Calculated properties

* Pt3TeSSe4, isolated sheet, uniaxially strained by -0.8% along a shortest lattice vector: GGA-PBEsol (remark: doubtful) IP 5.59 eV
* Bi2Sb2SeTe2S3, isolated sheet: RPBE IP 5.28 eV
* SnCdSe2, isolated sheet: r²SCAN (remark: doubtful) IP 5.71 eV
* GeBr2, sheet: GGA-PBEsol IP 6.38 eV
* BP, sheet: GGA-PBEsol IP 5.16 eV
* ordered MoSe0.5Te1.5, isolated sheet: HSE (remark: doubtful) IP 5.16 eV
* TlGaSSe, sheet: DFT-LDA (remark: doubtful) IP 5.98 eV
* SnSO4, isolated sheet: PW91 IP 7.75 eV
* In2Ga2SSe3, isolated sheet, biaxially strained in plane by +4.8%: GGA-PBEsol (remark: doubtful) IP 5.67 eV
* GeSb2Se4, isolated sheet: HSE06@PBE (remark: doubtful) IP 5.05 eV
* CPH6F, sheet: HSE06@PBE (remark: doubtful) IP 7.98 eV
* GaTe, sheet: HSE06@PBE IP 5.65 eV